Ta2NbCo9 (R-3m) by PBEsol+DMFT => largest lasting moment of a d shell in the paramagnet 0.240 μB, largest instantaneous moment of a d shell 1.728 μB, mass enhancement of the quasiparticles 1.499
Ti2TaCrN3 (C2/m) by PBEsol => density of states within about 0.4 eV of the Fermi level 0.498 states/eV per atom, spin polarisation near the Fermi level -2.98 %, largest spin moment on one atom 0.584 μB, energy of mixing from Ti2Cr2N3 and Ti2Ta2N3 in the I4/mmm structure 7.603 meV/atom